DFT results

1. bismuth antimonide (11$\bar{2}$0) surface (space group R3m, no. 160), 11.1 Å thick layer: WC electron affinity χ 4.33 eV
2. Cd$_2$HgS$_2$Te (11$\bar{2}$0) surface (space group P3m1, no. 156), 4.3 Å thick layer: HSE03 electron affinity χ 3.53 eV
3. K2PtH4 (space group I4/mmm), (100) surface, 5.7 Å film: DFT (PBEsol) electron affinity χ 1.80 eV
4. AlSc2N3 (space group Immm), (001) surface, 18.5 Å film: DFT (PBE) electron affinity χ 2.66 eV